Simulation summary

compound; symmetry; case; method; remark; result
zinc-blende AlAs; F-43m; +1% biaxial strain in the (111) plane; GFN1-xTB (tight binding); -; "strain-induced change in total energy 1.684 meV/atom; mean in-plane stress σ_∥ (positive = tensile) 1.237 GPa"
BaSr3Co2Pd2N2; Fmmm; -; SevenNet-0 (machine-learned potential); -; elastic Debye temperature θ_D 240.1 K
PH2F3; Cmcm; at a pressure of 0.5 GPa; r2SCAN+D3(BJ); doubtful: it relaxed to a cell whose proportions differ from the given one's by over 8%; lowest zone-center optical phonon frequency (negative if imaginary) -30.21 cm-1
MnBaSO; P21/m; -1% biaxial strain parallel to (010); HSE06; -; net magnetic moment μ 0.0 μB/atom
CuTaGe; P63/mmc; in the ZrCuGe lattice; r2SCAN; -; lowest zone-center optical phonon frequency (negative if imaginary) 78.70 cm-1
TiZrHfS6; Cm; -; rVV10; -; average volume per atom 22 Å3/atom
Cs2SiCl6; Fm-3m; -; MACE-MPA-0 (machine-learned potential); -; "polycrystalline longitudinal elastic wave velocity v_l 2.210 km/s; polycrystalline transverse sound velocity 1.282 km/s; elastic Debye temperature θ_D 133.9 K"
Bi2Ba2O2S3; C2/m; -; PBEsol; -; average volume per atom 24 Å3/atom
HfNi2B2; I4/mmm; -; LDA; doubtful: it includes the strain energy of another functional's geometry; formation enthalpy -0.8 eV per atom
Ni2AuSn; Fm-3m; -; MACE-MPA-0 (machine-learned potential); -; lowest zone-center optical phonon frequency (negative if imaginary) 115.6 cm-1
sodalite-type C4A3; -; -; HSE12s; -; lowest zone-center optical phonon frequency (negative if imaginary) 77.01 cm-1
AlAg2Ti; Fm-3m; -; mBEEF; -; theoretical E_g 0.0 eV
Y5Si2O12; C2/m; -; optB88-vdW; -; density of states N(E) averaged over approximately E_F ± 0.4 eV 0.533 states/eV per atom
YCdRbF6; P312; -; r2SCAN; -; average volume per atom 20 Å3/atom
Bi2OSe2; Cmc21; -; PBEsol; without LO-TO splitting; highest optical phonon frequency at Γ 424 cm-1
SrGeTeO6; P312; -; r2SCAN; without LO-TO splitting; highest optical phonon frequency at Γ 715 cm-1